Computed values

1. InBNSb [R3m]: PET-OMat-S (machine-learned potential) elastic stiffness coefficient c44 28.87 GPa, νH 0.277, polycrystalline P-wave velocity 4.798 km/s, shear sound speed (polycrystalline) 2.663 km/s, Debye temperature from elastic wave velocities 338.6 K
2. Cr₂HfCN₂ [I4/mmm], sheared by +6.75% between the [110] and [001] axes: DFT-PBE (remark: not the ground state) calculated bandgap 0.00 eV
3. LiGaO₂ [P4/mmm], [001] axis strained by +1.6%, remaining dimensions unchanged: SevenNet-l3i5+D3(BJ) (machine-learned potential) (remark: without LO-TO splitting) highest phonon wavenumber at q = 0 (without LO–TO splitting) 593 1/cm
4. RuNbCN [P6̄m2]: PET-OMAD-S (machine-learned potential) average volume per atom 11.8 Å³/atom